Simulation summary

Calculations on K3Be2PaO6 (P-3m1, #164) with r2SCAN meta-GGA yield a 2p-projected electron count per O site in the occupied bands of 4.9 and a DOS-weighted average of E − E_VBM over occupied O 2p states of -1.88 eV.
Calculations on BaCeV2O8 (P-3m1) with r2SCAN meta-GGA yield a 3d-projected electron count per V site in the occupied bands of 2.9, a DOS-weighted average of E − E_VBM over occupied V 3d states of -2.71 eV, a 2p-projected electron count per O site in the occupied bands of 4.8 and a DOS-weighted average of E − E_VBM over occupied O 2p states of -1.68 eV.
Calculations on Zr2Ni3Ge (P6_3/mmc, #194) with r2SCAN meta-GGA yield a 4p-projected electron count per Ge site in the occupied bands of 3.3 and a centroid of the occupied Ge 4p PDOS (EF = 0) of -4.09 eV.
Calculations on Pd2AuIn (Fm-3m) with r2SCAN meta-GGA yield a 5p-projected electron count per In site in the occupied bands of 2.1 and a centroid of the occupied In 5p PDOS (EF = 0) of -3.77 eV.
Calculations on La2Pd4GeP3 (P4mm, #99) with r2SCAN meta-GGA yield a 4s-projected electron count per Ge site in the occupied bands of 1.3, a centroid of the occupied Ge 4s PDOS (EF = 0) of -9.05 eV, a 4p-projected electron count per Ge site in the occupied bands of 2.8, a centroid of the occupied Ge 4p PDOS (EF = 0) of -3.50 eV, a 3p-projected electron count per P site in the occupied bands of 3.6 and a centroid of the occupied P 3p PDOS (EF = 0) of -4.34 eV.
With r2SCAN+rVV10, we obtain for C4H5LiO6 (P2_1, #4) a 1s-projected electron count per H site in the occupied bands of 0.5, a DOS-weighted average of E − E_VBM over occupied H 1s states of -6.07 eV, a 2p-projected electron count per C site in the occupied bands of 2.2, a DOS-weighted average of E − E_VBM over occupied C 2p states of -5.67 eV, a 2p-projected electron count per O site in the occupied bands of 4.8 and a DOS-weighted average of E − E_VBM over occupied O 2p states of -3.44 eV.
With r2SCAN+rVV10, we obtain for K3Tl2AgI6 (C2/m) a 3p-projected electron count per K site in the occupied bands of 6.0, a DOS-weighted average of E − E_VBM over occupied K 3p states of -13.00 eV, a 6s-projected electron count per Tl site in the occupied bands of 2.0, a DOS-weighted average of E − E_VBM over occupied Tl 6s states of -3.72 eV, a 6p-projected electron count per Tl site in the occupied bands of 1.0 and a 4d-projected electron count per Ag site in the occupied bands of 10.
With r2SCAN+rVV10, we obtain for C13H28N2O13 (P1, #1) a 2p-projected electron count per C site in the occupied bands of 2.5, a DOS-weighted average of E − E_VBM over occupied C 2p states of -5.51 eV, a 1s-projected electron count per H site in the occupied bands of 0.6, a DOS-weighted average of E − E_VBM over occupied H 1s states of -5.72 eV, a 2p-projected electron count per O site in the occupied bands of 4.7 and a DOS-weighted average of E − E_VBM over occupied O 2p states of -3.61 eV.
With r2SCAN+rVV10, we obtain for C6H7ClN4O2 (C2/c) a 2p-projected electron count per C site in the occupied bands of 2.6, a DOS-weighted average of E − E_VBM over occupied C 2p states of -5.72 eV, a 1s-projected electron count per H site in the occupied bands of 0.7, a DOS-weighted average of E − E_VBM over occupied H 1s states of -5.41 eV, a 2p-projected electron count per O site in the occupied bands of 4.4 and a DOS-weighted average of E − E_VBM over occupied O 2p states of -3.63 eV.
Calculations on K3DySi2O7 (P6_3/mcm, #193) with r2SCAN meta-GGA yield a 3p-projected electron count per K site in the occupied bands of 6.0, a DOS-weighted average of E − E_VBM over occupied K 3p states of -12.02 eV, a 5d-projected electron count per Dy site in the occupied bands of 1.3, a DOS-weighted average of E − E_VBM over occupied Dy 5d states of -2.72 eV, a 3p-projected electron count per Si site in the occupied bands of 0.9 and a DOS-weighted average of E − E_VBM over occupied Si 3p states of -3.68 eV.
Calculations on TiGa3 (I4/mmm) with r2SCAN meta-GGA yield a 3d-projected electron count per Ti site in the occupied bands of 3.1, a centroid of the occupied Ti 3d PDOS (EF = 0) of -2.01 eV, a 4s-projected electron count per Ga site in the occupied bands of 1.0, a centroid of the occupied Ga 4s PDOS (EF = 0) of -6.80 eV, a 4p-projected electron count per Ga site in the occupied bands of 2.1 and a centroid of the occupied Ga 4p PDOS (EF = 0) of -4.37 eV.
With r2SCAN+U, we obtain for Ti3O5 (C2/m, #12) a 3d-projected electron count per Ti site in the occupied bands of 2.1, a DOS-weighted average of E − E_VBM over occupied Ti 3d states of -4.50 eV, a 2p-projected electron count per O site in the occupied bands of 5.0 and a DOS-weighted average of E − E_VBM over occupied O 2p states of -5.24 eV.
With r2SCAN meta-GGA, we obtain for Ca4Sn2N (I4_1/amd, #141) a 5s-projected electron count per Sn site in the occupied bands of 1.7, a centroid of the occupied Sn 5s PDOS (EF = 0) of -7.41 eV, a 5p-projected electron count per Sn site in the occupied bands of 3.7, a centroid of the occupied Sn 5p PDOS (EF = 0) of -2.12 eV, a 2p-projected electron count per N site in the occupied bands of 4.9 and a centroid of the occupied N 2p PDOS (EF = 0) of -2.46 eV.
Calculations on Y2ZnTe (R-3m) with r2SCAN+rVV10 yield a 5p-projected electron count per Te site in the occupied bands of 4.5 and a centroid of the occupied Te 5p PDOS (EF = 0) of -3.82 eV.
With r2SCAN+rVV10, we obtain for CuAlSe2 (P4_2/m, #84) a 3d-projected electron count per Cu site in the occupied bands of 9.8, a DOS-weighted average of E − E_VBM over occupied Cu 3d states of -1.15 eV, a 3p-projected electron count per Al site in the occupied bands of 1.7, a 4p-projected electron count per Se site in the occupied bands of 4.6 and a DOS-weighted average of E − E_VBM over occupied Se 4p states of -2.86 eV.
With r2SCAN meta-GGA, we obtain for Mg4Pt2InGa (P-6m2, #187) a 5d-projected electron count per Pt site in the occupied bands of 9.2, a centroid of the occupied Pt 5d PDOS (EF = 0) of -3.55 eV, a 5s-projected electron count per In site in the occupied bands of 1.4, a centroid of the occupied In 5s PDOS (EF = 0) of -6.08 eV, a 5p-projected electron count per In site in the occupied bands of 3.0 and a centroid of the occupied In 5p PDOS (EF = 0) of -3.00 eV.